Computed values

Q: What does DFT (PBEsol) give for a (001) slab of cubic TiS2 (space group Fd-3m) (film thickness 9.8 Å)?
A: The E_vac − E_CBM is 5.8 eV.

Q: What does DFT (PBE) give for Mg2AsI (space group R3m)?
A: The volume is 33 Å^3/atom.

Experiment gives ZnTe (phase not stated) an ionisation energy of 5.76 eV (photothreshold).
Task: estimate the PBE+D3(BJ) result for a (10-10) slab of wurtzite ZnTe (space group P63mc) (film thickness 14.8 Å).
Answer: E_vac − E_VBM 5.1 eV

Q: What does DFT (PBE) give for a (001) slab of CdSb (space group Pbca) (film thickness 8.7 Å)?
A: The calculated minimum direct energy gap is 0.745 eV.

Q: What does rigid-ion Morse (force field) give for Mg2ZnO3 (space group P-3m1)?
A: The volume is 9 Å^3/atom.

Task: estimate the DFT (PBE) result for a neutral sodium vacancy defect (VNa) in NaAlSi (space group Cmme) ((110)-oriented, in-plane biaxial strain of -1%, supercell size 24 atoms).
Answer: electronic DOS in a window of about ±0.4 eV centered on the Fermi energy 0.191 states/eV per atom

Task: estimate the DFT (PBEsol) result for Ga2Al3As4Sb (space group R3m).
Answer: incompressibility 66 GPa

Task: estimate the DFT (PBEsol) result for Ti2GeSi3 (space group C2).
Answer: a-axis length 4.819 angstrom, unit-cell edge length b 8.266 angstrom, cell length c 4.910 angstrom, mass per unit volume 4.922 g/cm³, average nearest-neighbor distance 2.545 angstrom and cell angle beta (conventional cell) 119.4 °